{"compound": "Sc2SeS2", "space_group": "Immm", "method": "r²SCAN+rVV10", "ΔE_f [eV/atom]": -2.12}
{"compound": "LuOCl", "space_group": "P4/nmm", "method": "DFT (r2SCAN)", "ΔE_f [eV/atom]": -3.32, "experiment": "LuOCl (phase not stated): formation enthalpy -227 kcal/mol (298 K)"}
{"compound": "Hf6Pt16Si7", "space_group": "Fm-3m", "method": "DFT (r2SCAN)", "ΔE_f [eV/atom]": -1.00}
{"compound": "BaAgCuS2", "space_group": "I-4m2", "method": "DFT (r2SCAN)", "ΔE_f [eV/atom]": -1.01}
{"compound": "V2Pt", "space_group": "I4/mmm", "method": "DFT-PBE", "ΔE_f [eV/atom]": -0.27}
{"compound": "ScReF7", "space_group": "I4mm", "method": "r²SCAN+rVV10", "ΔE_f [eV/atom]": -3.05}
{"compound": "La2SbAs", "space_group": "R-3m", "method": "r²SCAN+rVV10", "ΔE_f [eV/atom]": -1.66}
{"compound": "Na2FeP", "space_group": "P4/nmm", "method": "DFT (r2SCAN)", "ΔE_f [eV/atom]": -0.33}
{"compound": "Ru3Sn2S2", "space_group": "R-3m", "method": "DFT (r2SCAN)", "ΔE_f [eV/atom]": -0.29}
{"compound": "CsTlMnO3", "space_group": "P21/m", "method": "r²SCAN+U", "ΔE_f [eV/atom]": -1.62}
{"compound": "3R-ZrCl2", "space_group": "R3m", "method": "DFT (r2SCAN)", "ΔE_f [eV/atom]": -1.96, "experiment": "ZrCl2 (phase not stated): formation enthalpy -502 kJ/mol, or -1.734 eV/atom (298.15 K)"}
{"compound": "NaBeH3", "space_group": "Pna2_1", "method": "DFT (r2SCAN)", "ΔE_f [eV/atom]": -0.26}
{"compound": "MnCr2O6", "space_group": "P42/mnm", "method": "DFT (r2SCAN)", "ΔE_f [eV/atom]": -2.11}
{"compound": "Sc4Ru7Si6", "space_group": "Im-3m", "method": "DFT (r2SCAN)", "ΔE_f [eV/atom]": -0.78}
{"compound": "HfOs2B2", "space_group": "Fddd", "method": "DFT (r2SCAN)", "ΔE_f [eV/atom]": -0.34}
{"compound": "Hf4CuZn2", "space_group": "Cmmm", "method": "DFT (r2SCAN)", "ΔE_f [eV/atom]": -0.14}
{"compound": "CuZnVSe4", "space_group": "I-4", "method": "r²SCAN+rVV10", "ΔE_f [eV/atom]": -0.53}
{"compound": "BaNi5P3", "space_group": "Cmcm", "method": "DFT (r2SCAN)", "ΔE_f [eV/atom]": -0.72}
{"compound": "Cr5O8", "space_group": "R-3m", "method": "DFT (r2SCAN)", "ΔE_f [eV/atom]": -2.22}
{"compound": "TlAuTe", "space_group": "P4/nmm", "method": "DFT (r2SCAN)", "ΔE_f [eV/atom]": -0.11}
{"compound": "Cs3Ni2AsO2(AsO4)2", "space_group": "P1", "method": "r²SCAN+U", "ΔE_f [eV/atom]": -1.65}
{"compound": "Y3Au3Ga8", "space_group": "Immm", "method": "DFT (r2SCAN)", "ΔE_f [eV/atom]": -0.60}
{"compound": "Cs2Ga2GeAs4", "space_group": "Ima2", "method": "DFT (r2SCAN)", "ΔE_f [eV/atom]": -0.50}
{"compound": "Rb2HgSe2", "space_group": "Ibam", "method": "DFT (r2SCAN)", "ΔE_f [eV/atom]": -1.00}